Q: What does DFT (r2SCAN) give for Co3Ni2GeSi4 (Amm2)?
A: The lattice constant a is 2.790 Å, the lattice constant b is 3.890 Å, the lattice constant c is 20.13 Å, the density is 7.284 g/cm³ and the mean distance to the nearest neighbour is 2.364 Å.

Q: What does PBEsol+U give for Sr3Cu2Fe2O5Se2 (I4/mmm)?
A: The net moment is 0.71 μB/atom.

Q: What does MS-PBEl give for TiNb2Ru4Al (R-3m)?
A: The density of states within about 0.2 eV of the Fermi level is 0.331 states/eV per atom.

Task: estimate the DFT (r2SCAN) result for ZrTiPd2Si2 (P-4m2) (P-4m2 order with 100% unlike pairs).
Answer: volume 17.7 Å³/atom